Calculated properties

At the PET-OMAD-S (machine-learned potential) level, CaPtWO6 (space group P312) (on the lattice of SrPtWO6) shows a softest optical mode frequency at q = 0 (negative if unstable) of 105.0 1/cm.
According to HSEsol, NbAgCu4 (space group F-43m) has a mean density of states in a window of roughly ±0.2 eV centred on E_F of 0.306 states/eV per atom.
According to PET-OMat-S (machine-learned potential), TaV2C3 (space group P4/nmm) (remark: without LO-TO splitting) has a top zone-centre optical mode of 710 1/cm.
At the GGA-PBEsol level, InAlPSb (space group R3m) shows a softest optical mode frequency at q = 0 (negative if unstable) of 49.41 1/cm.